Computed values

r2SCAN+rVV10 shifted to the HSE06 gap gives Cs₂NpSnS₄ (No. 10) a refractive index at 589 nm (at 31° from c) of 2.45, a refractive index at 589 nm (along b) of 2.64 and a refractive index at 589 nm (at 15° from a) of 2.75. r2SCAN+rVV10 shifted to the HSE06 gap predicts that TlCaNdCl₆ (No. 163) has a refractive index at 589 nm (across c) of 1.80 and a refractive index at 589 nm (along c) of 1.78. r2SCAN+rVV10 shifted to the HSE06 gap gives CaAl₂Te₄ (No. 97) a refractive index at 589 nm (across c) of 2.87 and a refractive index at 589 nm (along c) of 3.15. r2SCAN shifted to the HSE06 gap+SOC predicts that AgScTe₂ (No. 160) has a refractive index at 589 nm (across c) of 3.92 and a refractive index at 589 nm (along c) of 3.78. r2SCAN+rVV10 shifted to the HSE06 gap predicts that AuSbSe (No. 15) has a refractive index at 589 nm (perpendicular to the ab plane) of 4.49, a refractive index at 589 nm (along a) of 4.38 and a refractive index at 589 nm (along b) of 4.49. r2SCAN+rVV10 shifted to the HSE06 gap gives SrSeO3 (P21/c) a refractive index at 589 nm (at 19° from a) of 1.82, a refractive index at 589 nm (along b) of 1.89 and a refractive index at 589 nm (at 24° from c) of 1.93. r2SCAN+U shifted to the HSE06 gap gives MnTiO4 (P21/c) a refractive index at 589 nm (along b) of 2.76, a refractive index at 589 nm (at 28° from a) of 2.76 and a refractive index at 589 nm (at 52° from c) of 2.93. r2SCAN+rVV10 shifted to the HSE06 gap predicts that NaAgHfCl₆ (No. 163) has a refractive index at 589 nm (across c) of 1.86 and a refractive index at 589 nm (along c) of 1.83. r2SCAN+rVV10 shifted to the HSE06 gap predicts that AgBiNpS4 (Imma) has a refractive index at 589 nm (along a) of 3.00, a refractive index at 589 nm (along b) of 3.12 and a refractive index at 589 nm (along c) of 3.05. r2SCAN shifted to the HSE06 gap gives K3CaV2O8 (C2/m) a refractive index at 589 nm (along b) of 1.86, a refractive index at 589 nm (at 17° from c) of 1.86 and a refractive index at 589 nm (at 23° from a) of 2.39. r2SCAN+rVV10 shifted to the HSE06 gap gives Ba2YGaS5 (P-1) a refractive index at 589 nm (at 48° from c) of 2.32, a refractive index at 589 nm (at 32° from a) of 2.33 and a refractive index at 589 nm (along b) of 2.37. r2SCAN shifted to the HSE06 gap gives Ge₇Si₉ (No. 1) a refractive index at 589 nm (at 28° from a) of 4.09, a refractive index at 589 nm (at 28° from c) of 4.10 and a refractive index at 589 nm (nearly perpendicular to the ac plane) of 4.12. r2SCAN shifted to the HSE06 gap predicts that As₂Te₂O₉ (No. 9) has a refractive index at 589 nm (at 27° from c) of 1.98, a refractive index at 589 nm (along b) of 2.01 and a refractive index at 589 nm (at 13° from a) of 2.09. r2SCAN+U shifted to the HSE06 gap predicts that RbGdNiO₃ (No. 63) has a refractive index at 589 nm (along a) of 1.91, a refractive index at 589 nm (along b) of 1.79 and a refractive index at 589 nm (along c) of 1.95. r2SCAN shifted to the HSE06 gap predicts that zinc orthotellurate (No. 15) has a refractive index at 589 nm (at 16° from a) of 1.96, a refractive index at 589 nm (at 13° from c) of 1.96 and a refractive index at 589 nm (along b) of 1.98. r2SCAN shifted to the HSE06 gap predicts that lanthanum metaborate (No. 14) has a refractive index at 589 nm (along b) of 1.79, a refractive index at 589 nm (at 36° from a) of 1.81 and a refractive index at 589 nm (at 37° from c) of 1.82. In the lab, LaB3O6 (monoclinic, C2/c) shows a refractive index of 1.798 (single crystal, at 589 nm, greatest principal value).